Calculated properties

We ran r2SCAN+D4 on Al3NPAs (#156) (-1% uniaxial strain along [1-100]) and found that its E_strained − E_unstrained is 0.584 meV per atom and its axial stress under uniaxial loading (tensile positive) is -1.150 GPa.